r²SCAN+rVV10 gives Ti_4 on TiN(111) whose next N layer is fully replaced by O (most stable flat-lying geometry) (remark: its magnetic state differs between methods; an idealized termination) a d_min(Ti-Ti) in the cluster of 2.76 Å, a nearest-neighbour distance to surface O of 1.89 Å, a sum of the Hirshfeld spin moments of the cluster atoms of 6.0 Bohr magnetons and an adhesion energy of the cluster to the support, without cluster relaxation energy (positive = attractive) of 13.87 eV.